Task: estimate the optB88-vdW result for Ca4Se3Te [I4/mmm].
Answer: calculated E_gap 1.89 eV

Task: estimate the DD-r2SCANH result for rhombohedral ScAl2Ga2N5 [R3m].
Answer: calculated E_gap 4.22 eV

Task: estimate the r2SCAN result for tetragonal BaWSe4 [I4_1/amd] (biaxial ε_∥ = +2%, (001) plane).
Answer: cell volume per atom 37.8 A^3/atom

Q: What does r2SCAN give for orthorhombic Na2S3 [Fdd2]?
A: The calculated lowest direct band-gap energy E_dir is 2.131 eV.